With transition-state theory on r²SCAN+rVV10, we obtain for a single Mo adatom on Cu(100) with Sb in a quarter of its top layer (remark: not checked against measurements; the search for paths was incomplete; a lower site may have been missed; the adatom is metastable, as it's lower once it enters or rearranges the surface; the added element's arrangement is assumed; the prefactor is assumed, and may be tenfold off; only a scale, as the barrier is under 3 kT) a per-path rate constant for adatom exchange with a surface atom at 25 °C of 6.2e+12 s⁻¹, a per-path rate constant for adatom exchange with a surface atom at 100 °C of 7.8e+12 s⁻¹, a per-path rate constant for adatom exchange with a surface atom at 250 °C of 1.1e+13 s⁻¹ and a per-path rate constant for adatom exchange with a surface atom at 400 °C of 1.4e+13 s⁻¹.